Simulation summary

According to hybrid DFT (HSE06), the (001) surface of Nb2Ni7 [C2/m] (17.6 Å film) has a theoretical bandgap energy of 0.00 eV.
At the hybrid DFT (HSE06) level, ScAu₃ (001) [No. 59] (14.9 Å film) shows a theoretical bandgap energy of 0.00 eV.
According to HISS, RbCl₂F (010) [No. 8] (11.5 Å film) has a theoretical bandgap energy of 5.17 eV.
At the r2SCAN+rVV10 level, Hf₄FeNiAs₂ [No. 6] shows a theoretical bandgap energy of 0.00 eV.
According to BEEF-vdW, Ba₂AuN (112̄0) [No. 160] (4.0 Å film) has a theoretical bandgap energy of 0.83 eV.
At the DFT (r2SCAN) level, the (101) surface of Ti4CoBi2 [I4/mcm] (8.7 Å film) shows a theoretical bandgap energy of 0.00 eV.
According to DFT (PBEsol), Ta₂CN (112̄0) [No. 156] (6.5 Å film) has a theoretical bandgap energy of 0.00 eV.
According to HSE06+D3(BJ), Ga4Ge4Te3S [Pm] has a theoretical bandgap energy of 0.77 eV.
According to HSE06+D3, SiSSe [No. 14] has a theoretical bandgap energy of 3.90 eV.
At the HSEsol level, La₂InGe [No. 38] shows a theoretical bandgap energy of 0.00 eV.
According to N12-SX, SrS2O6 [R3] has a theoretical bandgap energy of 7.37 eV.
At the TASK level, the (010) surface of In2AlP3 [Cm] (12.2 Å film) shows a theoretical bandgap energy of 2.02 eV.